Formula, Space group, Method, ΔH_f [eV per atom]
Ru2CuAl3, P4/mmm, WC, -0.6